Calculated properties

Sr2Pt3AuSi4 (space group P-4m2, tetragonal), Ga-on-Au substitution, substitution level 1/4
functional: DFT-PBEsol
substitution energy E_sub: 0.08 eV

SrGe2As2, neutral Sr vacancy defect in a sheet, relative to the pure elements, supercell of 35 atoms
functional: DFT-PBEsol
defect formation energy: 2.87 eV